compound & space group & system & functional & result \\
\hline
In$_4$GaP$_4$As & I-4m2, no. 119 & - & DFT (PBEsol) & mean atomic volume 24.8 Å³/atom \\
Sr$_3$HfNb$_2$O$_9$ & P4/mmm, no. 123 & neutral vacancy on the strontium sublattice ($\mathrm{V_{Sr}}$) (site 2 of 2), supercell size: 30 atoms & DFT (r2SCAN) & avg. 1NN radial relaxation around the defect (+ outward, − inward) 0.051 Å; maximum host-atom displacement Δr$_{max}$ 0.096 Å \\
ZnAl2Se4 & I41/amd & P substituting for Se, 1 in 32 & DFT (PBEsol) & energy of substitution 2.00 eV \\
CaIr4Zn8 & I4/mmm & - & DFT (r2SCAN) & near-Fermi-level density of states (DOS, window half-width ≈ 0.4 eV) 0.350 states/eV per atom \\